1. La3Co2Al3 (space group C2/m): r2SCAN meta-GGA mean interband ε2 from 800 to 2500 nm 38
2. CaLaIrGe2 (space group C2/m): r2SCAN meta-GGA mean interband ε2 from 800 to 2500 nm 21
3. ZrSiAs (space group P4/nmm): r2SCAN meta-GGA mean interband ε2 from 800 to 2500 nm 15
4. Mn2WV6 (space group C2/m): r2SCAN meta-GGA mean interband ε2 from 800 to 2500 nm 47
5. PtLa2Se (space group R-3m): r2SCAN+rVV10 mean interband ε2 from 800 to 2500 nm 19
6. LaAu2As2 (space group I4/mmm): r2SCAN meta-GGA mean interband ε2 from 800 to 2500 nm 22
7. Hf4ZrRu5 (space group P4/mmm): r2SCAN meta-GGA mean interband ε2 from 800 to 2500 nm 27
8. Ag2Sr3Ge3 (space group Cmcm): r2SCAN meta-GGA mean interband ε2 from 800 to 2500 nm 13
9. Ir2CoCr (space group Cmcm): r2SCAN meta-GGA mean interband ε2 from 800 to 2500 nm 45
10. La4As3S (space group Cmmm): r2SCAN+rVV10 mean interband ε2 from 800 to 2500 nm 0.56
11. AuGe2 (space group Pnnm): r2SCAN meta-GGA mean interband ε2 from 800 to 2500 nm 23
12. SnAgTeSe (space group R-3m): r2SCAN+rVV10 mean interband ε2 from 800 to 2500 nm 7.7